r2SCAN+rVV10 run on a-InGaZnO4, reaction In-O + HBr → In-Br + H-O of one molecule with one In-O bond, one 2.07 Å In–O bond selected for low product energy, attacked In with 6 O neighbours, leaving O with 1 Ga and 2 In neighbours at 98° and 159° to the bond (remark: this method missed its lab check on reaction energies; a learned potential made the glass; other bonds change too; the search is unsure in glasses with a metal; the molecule falls apart with no barrier) finished: reaction Gibbs energy at 25 °C and 1 bar partial pressure of each gas = 0.28 eV, reaction Gibbs energy at 400 °C and 1 bar partial pressure of each gas = 0.90 eV, reaction Gibbs energy at 900 °C and 1 bar partial pressure of each gas = 1.71 eV
r2SCAN meta-GGA run on amorphous Ga-Zn-O with Ga:Zn = 5:1, H atom (of a hydroxyl; nearest O at 0.973 and 2.08 Å; its O has Ga at 1.83 Å (which has 4 O), Ga at 2.06 Å (5 O)) at interstitial H (charge +1; as a hydroxyl; nearest metals Ga at 2.4 Å, Zn at 2.6 Å, Ga at 2.6 Å, Zn at 3.1 Å and Ga at 3.1 Å) (remark: such values missed their lab check, which had only other elements; a learned potential made the glass; includes a lasting rearrangement of the glass) finished: ²H quadrupolar coupling constant (C_Q) = 0.271 MHz, electric field gradient asymmetry parameter = 0.10
HSE06 ΔSCF on r2SCAN+rVV10 geometries run on hydroxyl-covered monoclinic HfO2(-111) with OH densities of 2.3 nm⁻² (terminal) and 2.3 nm⁻² (bridging), C atom (in C4H12NSi; bonded to 2 H, N and C; one of 2 alike) of the adsorbed product of the step O-H* + SiH2(NEt2)2 → O-SiH2(NEt2)* + HNEt2, surface concentration Γ = 0.76 nm⁻² (remark: its lab check passed, but had no case like this; the product may have lower forms) finished: binding energy Eb of the carbon 1s level with respect to the vacuum level of the surface without adsorbates (calibrated to one measured line) = 290.47 eV
HSE06 hybrid DFT run on w-AlN, Ni at the Al position, charge -1, spin 1, about Cs symmetry, nucleus: Al with 4 N at 1.83 to 1.91 Å, 3.13 Å from the atom with the most spin, mean of 2 alike (remark: the isotropic part lacks core polarization) finished: isotropic ²⁷Al HFCC = -1.30 MHz, axial part b of the aluminum-27 hyperfine interaction (A∥ = A_iso + 2b) = 0.71 MHz
rev-vdW-DF2 run on the reaction Si2Cl6* → 2 SiCl3* on Co/Si-terminated CoSi(100) precovered with 13.7 Si per nm², 1.17 nm² cell (remark: the barrier may be too low, as DFT didn't follow the whole path; DFT didn't follow the whole path) finished: breaking Si–Si bond length in the transition state = 2.57 Å, absolute value of the transition-state imaginary frequency, frozen slab = 24 cm^-1, net charge on the adsorbate at the saddle point (Bader partitioning) = -0.66 e, zero-point energy correction to the forward activation energy = -0.04 eV
LAK on r2SCAN geometries run on amorphous phase of In-Ga-Zn-O with 1:3:6 cation stoichiometry, Zn atom (bonded to 4 O at 1.99 to 2.05 Å), defect-free quenched configuration #7 (remark: such values missed their lab check; a learned potential made the glass) finished: ⁶⁷Zn quadrupole coupling C_Q (eQV_zz/h) = -13.1 MHz
PBEsol on HSE06 geometries run on wurtzite GaN in P63mc, Ag on Ga's site, charge +1, spin 3/2, about C3v symmetry finished: net spin magnetization summed over all Ag sites = 0.55 electrons, net spin magnetization summed over all Ga sites = 0.06 electrons, net spin magnetization summed over all N sites = 2.39 electrons
transition-state theory on r2SCAN+rVV10 run on Si-rich a-SiN:H with 13 at.% H (Si52N56H16 model), reaction Si-H + HBr → Si-Br + H2 of one molecule with one Si-H bond, for one reaction site picked to give a low-energy transition state, where H bonded to 1 Si is displaced from Si bonded to 1 H and 3 N, breaking a 1.48 Å bond (remark: not checked against measurements; the glass is a bond-switching model; no tunnelling or back reaction) finished: log₁₀(k0/s⁻¹) at 900 °C, with the zero-point term absorbed into the prefactor k0 = 12.8
r2SCAN+rVV10 run on amorphous LaAlO3, one H2O molecule, at one cell's lowest site, centred 2.41 Å from the nearest atom of the undisturbed glass, closest contact H to O 1.53 Å (remark: not checked against measurements; a learned potential made the glass; for the intact gas, which may also react with the glass) finished: incorporation energy E_inc (free-gas reference, negative means bound) = -1.14 eV, change in zero-point energy on dissolution = 0.10 eV
r2SCAN+rVV10 run on bilayer of HfSSe (S-Hf-Se from the bottom) in AbC AcB stacking, site order: bottom to top, uppercase = anion (remark: not checked against measurements) finished: valence-band maximum (VBM) at Γ vs. vacuum above the slab = -6.138 eV, wavefunction weight on layer 1 from the bottom at the valence band edge Ev = 35 %, wavefunction weight on layer 2 from the bottom at the valence band edge Ev = 65 %, conduction band edge at M with respect to the vacuum level above the slab = -5.050 eV, layer-projected weight of the conduction band minimum (CBM) on layer 1 from the bottom = 48 %, layer-projected weight of the conduction band minimum (CBM) on layer 2 from the bottom = 52 %
HSE06 hybrid DFT run on V_O–2F complex near the interface of a-La2O3 on a-HfO2, a-HfO2 side of interface 1, d = 0.5 Å (remark: one site in one model; a lower structure may be missing; includes a wider rearrangement of the stack; its depth differs with its charge; not checked against measurements) finished: dissociation energy into 2 separate interstitial F atoms 5.8 Å into amorphous HfO2 (positive if bound), Fermi level at the valence band maximum of amorphous La2O3 = 7.41 eV
harmonic transition-state theory on r2SCAN+rVV10//rev-vdW-DF2 run on dissociation of adsorbed SiCl3N(CH3)2 into adsorbed N(CH3)2 and SiCl3 on the (110) surface of tetragonal MoSi2, Mo/Si-terminated (remark: the same calculation in rev-vdW-DF2 missed its lab check on barriers; only an estimate, as no saddle converged) finished: decadic logarithm of the forward rate coefficient in s⁻¹ at 200 °C = 4.4, decadic logarithm of the forward rate coefficient in s⁻¹ at 300 °C = 6.1, decadic logarithm of the forward rate coefficient in s⁻¹ at 400 °C = 7.2, log10 of the reverse reaction rate per site in s⁻¹ at unit coverages and 300 °C = 4.0, log10 of the fraction of gas-phase collisions with the surface that lead to reaction at 300 °C = -0.1
HSE06 hybrid DFT run on sinoite (Si2N2O), Co at the Si position, charge -2, spin 3/2, about C1 symmetry, nucleus: Si with 1 O at 1.64 Å and 3 N at 1.65 to 1.75 Å, 3.16 Å from the atom with the most spin finished: atomic spin population (Voronoi partitioning) = 0.007 electrons, integrated p spin density inside the atomic PAW sphere = 0.002 electrons, integrated d spin density inside the atomic PAW sphere = 0.003 electrons
DFT (PBEsol) run on adsorbed Co monomer on compressively strained Pt(111) (3%, biaxial) (remark: the same calculation in r2SCAN+rVV10 missed its lab check on metal adatoms) finished: adsorption energy referenced to the isolated gas-phase atom (negative if bound) = -4.343 eV
transition-state theory on r2SCAN+rVV10 run on individual Pt adatom at the Au(111) B-step with triangular microfacets (remark: this method missed its lab check on barriers; the adatom is metastable, as it's lower once it enters or rearranges the surface) finished: terrace diffusion hop rate per path at 25 °C = 1.4e+10 s⁻¹, terrace diffusion hop rate per path at 100 °C = 3.7e+10 s⁻¹
HSE06-D3(BJ)//r2SCAN+rVV10 run on hydroxylated hexagonal La2O3(0001), with 10.0 OH per nm², reaction O-H* + O-AlMe(OiPr)* → (O)2Al(OiPr)* + CH4 (later ligand exchange; following O-H* + AlMe2(OiPr) → O-AlMe(OiPr)* + CH4; the grafted Al is bonded to one O and one OH of the surface), 1.20 nm² cell (remark: not checked against measurements; may be largely strain) finished: E_rxn to fully separated products = 0.06 eV, pre-desorption reaction energy (to adsorbed products) = -0.18 eV, desorption energy of the gaseous product = 0.23 eV